First-principles data

Task: estimate the r²SCAN result for Ga2Al2NP3 in Cm.
Answer: effective mass of electrons 0.33 mₑ